Simulation summary

When Rb₂HfIBr₅ in #107 (+2.25% shear strain between [110] and [001]) is calculated with PBEsol (remark: without LO-TO splitting), the top optical phonon is 198 cm-1.
When Rb₂K₂BeP₂ in #166 is calculated with PET-OMAD-S (machine-learned potential), the bulk modulus is 17 GPa.
We ran PBEsol on VMnAl in #107 and found that its density of states within about 0.2 eV of the Fermi level is 0.919 states/eV per atom and its mean Fermi velocity is 2.271 10⁵ m/s.
We ran PBEsol on Hf₃ZrSn₂ in #115 (-1% biaxial strain in the (001) plane) (remark: without LO-TO splitting) and found that its top optical phonon is 235 cm-1.
When PbPtS₃Se in #12 (on the lattice of SnPtS3Se) is calculated with r2SCAN, the mean distance to the nearest neighbour is 2.451 Å and the mean distance from the Pb site to its 6 nearest neighbours is 2.662 Å.
When La₃Zn₂Ga in #123 (-0.75% biaxial strain in the (100) plane) is calculated with BLYP, the density of states within about 0.2 eV of the Fermi level is 1.158 states/eV per atom, the energy relative to the unstrained cell is 0.755 meV/atom and the mean in-plane stress, positive in tension is -0.481 GPa.
We ran PBEsol on Ag₃TiF₇ in #160 and found that its lowest optical phonon at the zone centre (negative if imaginary) is 52.69 cm⁻¹, its mean electronic relative permittivity is 3.968, its long-wavelength refractive index (mean over directions) is 1.992 and its birefringence (extraordinary less ordinary index) is -0.053.
When NbRhAg₂ in #123 is calculated with PET-OMAD-S (machine-learned potential) (remark: without LO-TO splitting), the top optical phonon is 221 cm-1.